DFT results

formula, symmetry, method, enthalpy of formation [eV atom⁻¹]
MoAu3P2, P3, r²SCAN+rVV10, -0.2
Ni9N, I4/mmm, r2SCAN, 0.1